First-principles data

When a C atom (in C12H34N4Zr; bonded to 2 H, N and C; one of 4 alike) of reacted Zr(NEtMe)4 (turned into C12H34N4Zr (with H2 from the slab, on O)) on α-cristobalite SiO2(101) with 4.9 single silanols per nm² (coverage 0.61 per nm²) is calculated with r2SCAN+rVV10 (remark: other products may be lower), the bond distance R(C–H) is 1.10 Å, the bond distance R(C–N) is 1.46 Å, the bond distance R(C–C) is 1.53 Å and the perpendicular height above the outermost heavy atom of the adsorbate-free substrate is 2.8 Å.